r2SCAN+rVV10 predicts that a (0 4 1)-oriented Ca2LaIr surface (space group Cmcm) has a work function Φ of 2.90 eV.
r2SCAN+rVV10 gives a (1 0 0)-oriented rock-salt scandium bismuthide surface (space group Fm-3m) a work function Φ of 4.18 eV.
r2SCAN+rVV10 predicts that a (10-10)-oriented Zr2Fe3Al surface (space group P6_3/mmc) has a work function Φ of 3.87 eV.
r²SCAN gives the (100) surface of BaPdSn3 (space group I4mm) a work function Φ of 3.70 eV.
GGA-PBEsol predicts that a (10-12)-oriented Sc2InN surface (space group P6_3/mmc) has a work function Φ of 3.23 eV.
r²SCAN gives a (11-20)-oriented Hf2NiAl3 surface (space group R-3m) (NM calculation) a work function Φ of 4.34 eV.
r²SCAN gives a (0001)-oriented ScPtP surface (space group P-6m2) a work function Φ of 2.14 eV.
r²SCAN predicts that the (01-18) surface of NbV2C2 (space group R-3m) has a work function Φ of 3.77 eV.
r²SCAN gives the (111) surface of WMoNiP3 (space group C2/m) (no spin) a work function Φ of 5.13 eV.
GGA-PBEsol predicts that a (0001)-oriented SrGaSn surface (space group P6_3/mmc) has a work function Φ of 2.05 eV.
r2SCAN+rVV10 gives a (1 1 0)-oriented A15 Nb3Rh surface a work function Φ of 4.03 eV.
r²SCAN predicts that a (1 1 6)-oriented Li2AgSn2 surface (space group I4_1/amd) has a work function Φ of 4.10 eV.
r²SCAN gives a (0001)-oriented CaSmGa surface (space group P6_3/mmc) a work function Φ of 2.49 eV.
r²SCAN predicts that the (10-17) surface of Y2SiTe (space group R-3m) has a work function Φ of 4.24 eV.
r²SCAN gives a (0 0 1)-oriented SrAu2As4 surface (space group Fddd) a work function Φ of 2.93 eV.
r²SCAN predicts that the (150) surface of NbNiB (space group Cmcm) (no spin) has a work function Φ of 4.49 eV.
r²SCAN predicts that a (1 0 0)-oriented Mg2Rh3Zn surface (space group Cmmm) has a work function Φ of 4.44 eV.
r²SCAN gives the (010) surface of Sc7Pt2S2 (space group Imm2) a work function Φ of 3.42 eV.
r²SCAN predicts that a (3 2 1)-oriented Mo3Ni surface (space group Pm-3n) (NM calculation) has a work function Φ of 4.17 eV.
r²SCAN gives a (2 1 3)-oriented MnCuAl2 surface (space group I4/mmm) a work function Φ of 4.41 eV.
r²SCAN predicts that a (1 1 0)-oriented RaSrAuSi3 surface (space group Fmmm) has a work function Φ of 2.83 eV.
r²SCAN predicts that a (1 0 0)-oriented Zr8C2O surface (space group C2/m) has a work function Φ of 3.47 eV.
r2SCAN+rVV10 predicts that a (0001)-oriented niobium monosulfide surface (space group P-6m2) has a work function Φ of 5.21 eV.
r²SCAN predicts that a (10-12)-oriented ThNi4B surface (space group P6/mmm) (NM calculation) has a work function Φ of 3.99 eV.